DFT results

compound; symmetry; case; theory; remark; result
TiCrC; P3m1; -; DFT-PBE; -; mean atomic volume 11.3 A^3/atom
rhombohedral CrTaC2; R-3m; using the TaWC2 cell parameters; AM05; -; "density of states at the Fermi energy 0.489 states/eV per atom; average Fermi velocity 4.296 10⁵ m/s; spin polarization near the Fermi level 31.91 %; maximum local spin moment 1.958 μB"
Ba3Hf2TiO9; P-3m1; -; DFT-PBE; doubtful: it includes the strain energy of another functional's geometry; formation energy from the elements -3.27 eV per atom
Sb4S3Te3; Immm; at 8 GPa; DFT (LDA); -; "longest Sb bond length in the first coordination shell 3.084 Å; dilatation ΔV/V -10.66 %"
trigonal ordered W0.5Mo0.5Se2; P-3m1; -; rev-vdW-DF2; -; "volumetric mass density 8.021 g cm⁻³; average nearest-neighbour interatomic distance 2.543 Å; a-axis lattice constant 3.302 Å; c 26.11 Å; mean bond length between the Se site and its 3 nearest neighbours 2.543 Å"
orthorhombic Sc3LaN4; Cmmm; chemically ordered, P-1; PET-OMAD-S (machine-learned potential); -; formation energy from the elements -1.66 eV per atom
orthorhombic SnCdLa2; Amm2; -; DFT-PBE; -; formation energy from the elements -0.54 eV per atom
CsGaOSe; Pmm2; at 1 GPa; MACE-MPA-0 (machine-learned potential); -; mean atomic volume 25.6 A^3/atom